When an ordered monolayer of the sulfonic acid C18H38O3S (R-SO3H → RSO3* + ½ H2, R = octadecyl) on clean cobalt (0001) surface (4.76 molecules/nm², 1 per cell) is calculated with optB88-vdW on rev-vdW-DF2 geometries (remark: not checked against measurements; uncertain by about 0.2 μB), the change in the ferromagnetic slab's spin magnetic moment on monolayer formation is 0.0 μB per molecule.